DFT results

Ti2VRh in P4/mmm; DFT (r2SCAN) (remark: without LO-TO splitting); ω_max(Γ): 303 cm⁻¹